reaction Ir(acac)3(g) + 9 H2O(g) → Ir(s) + 15 CO(g) + 39/2 H2(g), acac: acetylacetonate; rev-vdW-DF2 (remark: this method missed its lab check, putting depositions too far uphill); electronic reaction energy 23.99 eV; reaction free energy with each gas at 1 bar (200 °C) 3.31 eV; reaction free energy with each gas at 1 bar (300 °C) -0.04 eV; reaction free energy with each gas at 1 bar (400 °C) -3.41 eV
reaction Cu(hfac)(vtms)(g) + 1/2 N2H4(g) → Cu(s) + Hhfac(g) + vtms(g) + 1/2 NHNH(g), Hhfac: hexafluoroacetylacetone (enol), hfac: hexafluoroacetylacetonate, vtms: vinyltrimethylsilane, SiC5H12; r2SCAN+rVV10//rev-vdW-DF2 (remark: this method missed its lab check, putting depositions too far uphill); electronic reaction energy 0.77 eV; reaction free energy with each gas at 1 bar (200 °C) -0.19 eV; reaction free energy with each gas at 1 bar (300 °C) -0.37 eV; reaction free energy with each gas at 1 bar (400 °C) -0.55 eV